First-principles data

half-Heusler ScPtSb in F-43m by r2SCAN meta-GGA => volume 21 Å³ per atom